{"compound": "free-standing ZrO2 slab (parent phase: antipolar orthorhombic Pbca, orientation: (011), cation layers: 7)", "system": "indexed on a 10.1 × 5.3 × 5.1 Å cell, bare", "method": "r²SCAN+rVV10", "remark": "not checked against measurements", "surface stress along the cell's 7.32 Å edge (positive if tensile) [N/m]": 5.33, "surface stress perpendicular to the cell's 7.32 Å edge (positive if tensile) [N/m]": -0.70, "magnitude of the shear surface stress along the cell's 7.32 Å edge [N/m]": 0.02}